DFT results

| Formula | Case | Theory | Remark | Net s spin on the atom (in its PAW sphere) [electrons] | Net p spin on the atom (in its PAW sphere) [electrons] | Net d spin on the atom (in its PAW sphere) [electrons] |
|---|---|---|---|---|---|---|
| amorphous InGaZnO<sub>4</sub> | Zn atom (neighbours O at 1.86, 1.90 and 2.05 Å; nearest metal In at 2.95 Å; 1.92 Å from the defect) at an O vacancy (charge +1; the missing O was bonded to 1 In and 3 Zn; nearest metals Zn at 1.9 Å, Zn at 2.1 Å, In at 2.1 Å, Zn at 2.5 Å and Ga at 3.3 Å) | r2SCAN | a learned potential made the glass; it may ionize in a larger cell; this form is never the stable one in HSE06 | 0.034 | 0.031 | 0.006 |